Computed values

## Cs₅GdO₄ [Cm], U: 5, valence: 3
r²SCAN+U, with Gd³⁺ and U = 5 eV results
band gap calculated using r²SCAN+U with explicit 4f electrons: 2.02 eV